Q: What does r²SCAN give for a Si vacancy near the 4H-SiC/nitrided SiO$_2$ interface, polar faces (3.8 Å into the 4H-SiC from interface 2, the C face, (000-1), of 4H-SiC against nitrided SiO2, at a site bonded to 4 C) (remark: one site in one model; a metastable level in HSE06; the defect moves or rebonds away from this site; the same calculation in HSE06 missed its lab check)?
A: The 0/-1 CTL referenced to the 4H-SiC VBM is 1.13 eV.